At the DFT (r2SCAN) level, the (100) surface of orthorhombic BaSi2 in Pnma (ending in Ba over Si, Ba and 3 Si) shows a surface relaxation Δz of the outer Ba atoms (relative to the slab center, outward positive) of -0.26 Å.
At the r2SCAN+rVV10 level, orthorhombic SiAs2 (010) in Pbam (terminated by As over 2 As) shows a surface relaxation Δz of the outer As atoms (relative to the slab center, outward positive) of -0.06 Å.
At the DFT (r2SCAN) level, RbNbO3 (001) in P-1 (terminated by a half layer of Rb over Rb and O) shows a surface relaxation Δz of the outer Rb atoms (relative to the slab center, outward positive) of 0.00 Å.
According to DFT (r2SCAN), Bi3CuO6 (110) in P2/m (terminated by O over O and BiO) has a surface relaxation Δz of the outer O atoms (relative to the slab center, outward positive) of -0.38 Å.
At the DFT (r2SCAN) level, BiFeO4 (100) in I41md (terminated by O over BiFeO2) shows a surface relaxation Δz of the outer O atoms (relative to the slab center, outward positive) of -0.10 Å.
At the DFT (r2SCAN) level, the (100) surface of zinc-blende CuCl in F-43m (ending in half a plane of Cu over Cl) shows a surface relaxation Δz of the outer Cu atoms (relative to the slab center, outward positive) of -1.40 Å.
According to r2SCAN+rVV10, C2H6CdO6 (001) in P21/c (terminated by HO over a half layer of H, H and CO) has a surface relaxation Δz of the outer H atoms (relative to the slab center, outward positive) of 0.02 Å and a surface relaxation Δz of the outer O atoms (relative to the slab center, outward positive) of 0.01 Å.
According to DFT (r2SCAN), CrGe (110) in P213 (terminated by Ge over CrGe) has a surface relaxation Δz of the outer Ge atoms (relative to the slab center, outward positive) of 0.09 Å.
According to DFT (r2SCAN), the (100) surface of Ge3O4 in P42/mbc (ending in Ge (out of GeO2) over 2 O (out of GeO2) and Ge) has a surface relaxation Δz of the outer Ge atoms (relative to the slab center, outward positive) of -0.20 Å.
At the DFT (r2SCAN) level, NaS2 (001) in I-42d (terminated by Na over 2 S and 2 S) shows a surface relaxation Δz of the outer Na atoms (relative to the slab center, outward positive) of -0.34 Å.
According to DFT (r2SCAN), the (210) surface of rock-salt HgSe in Fm-3m (ending in HgSe over HgSe) has a surface relaxation Δz of the outer Hg atoms (relative to the slab center, outward positive) of -0.19 Å and a surface relaxation Δz of the outer Se atoms (relative to the slab center, outward positive) of 0.08 Å.
At the DFT (r2SCAN) level, U2PtC2 (101) in I4/mmm (terminated by U over C) shows a surface relaxation Δz of the outer U atoms (relative to the slab center, outward positive) of -0.13 Å.
At the DFT (r2SCAN) level, Ni3Al7 (111) in Im-3m (terminated by Al over Ni3Al3) shows a surface relaxation Δz of the outer Al atoms (relative to the slab center, outward positive) of -0.20 Å.
At the r2SCAN+rVV10 level, AgTaO(SeO3)2 (310) in Cmcm (terminated by OSe (out of O2Se) over 2 O, a half layer of Ag, Se, 2 O, O (out of O2Se) and Ta2O2) shows a surface relaxation Δz of the outer Se atoms (relative to the slab center, outward positive) of 0.06 Å and a surface relaxation Δz of the outer O atoms (relative to the slab center, outward positive) of 0.67 Å.
At the r2SCAN+rVV10 level, MgCd2Se3 (010) in Imm2 (terminated by CdSe over MgSe) shows a surface relaxation Δz of the outer Se atoms (relative to the slab center, outward positive) of 0.18 Å and a surface relaxation Δz of the outer Cd atoms (relative to the slab center, outward positive) of -0.53 Å.
At the DFT (r2SCAN) level, the (100) surface of GdB6 in Pm-3m (ending in half a plane of Gd over B) shows a surface relaxation Δz of the outer Gd atoms (relative to the slab center, outward positive) of -0.39 Å.
According to DFT (r2SCAN), the (100) surface of YbPdIn2 in Cmcm (ending in YbPdIn2 over YbPdIn2) has a surface relaxation Δz of the outer Yb atoms (relative to the slab center, outward positive) of -0.15 Å, a surface relaxation Δz of the outer Pd atoms (relative to the slab center, outward positive) of -0.13 Å and a surface relaxation Δz of the outer In atoms (relative to the slab center, outward positive) of 0.05 Å.
According to DFT (r2SCAN), Ba2SrO3 (001) in Immm (terminated by Ba over O) has a surface relaxation Δz of the outer Ba atoms (relative to the slab center, outward positive) of -0.05 Å.
According to DFT (r2SCAN), SrMg2Pd (100) in Cmcm (terminated by SrMg2Pd over SrMg2Pd) has a surface relaxation Δz of the outer Sr atoms (relative to the slab center, outward positive) of -0.05 Å, a surface relaxation Δz of the outer Pd atoms (relative to the slab center, outward positive) of -0.23 Å and a surface relaxation Δz of the outer Mg atoms (relative to the slab center, outward positive) of -0.06 Å.
According to r2SCAN+rVV10, the (001) surface of AgHg2GaSe4 in I-42m (ending in half a plane of Hg over 2 Se) has a surface relaxation Δz of the outer Hg atoms (relative to the slab center, outward positive) of -1.30 Å.
At the DFT (r2SCAN) level, the (110) surface of Sc5ZrZn4 in P4/mmm (ending in Sc5ZrZn4 over Sc5ZrZn4) shows a surface relaxation Δz of the outer Zr atoms (relative to the slab center, outward positive) of -0.36 Å and a surface relaxation Δz of the outer Zn atoms (relative to the slab center, outward positive) of -0.07 Å.
At the DFT (r2SCAN) level, SrCa4O5 (31-2) in C2/m (terminated by SrCa4O5 over SrCa4O5) shows a surface relaxation Δz of the outer O atoms (relative to the slab center, outward positive) of -0.06 Å, a surface relaxation Δz of the outer Ca atoms (relative to the slab center, outward positive) of -0.07 Å and a surface relaxation Δz of the outer Sr atoms (relative to the slab center, outward positive) of 0.14 Å.
At the r2SCAN+rVV10 level, Ba3NiAu (001) in C2/m (terminated by Au over Ba) shows a surface relaxation Δz of the outer Au atoms (relative to the slab center, outward positive) of -0.29 Å.
According to DFT (r2SCAN), yavapaiite-type SrGe(PO4)2 (001) in C2/m (terminated by a half layer of Sr over O) has a surface relaxation Δz of the outer Sr atoms (relative to the slab center, outward positive) of -0.34 Å.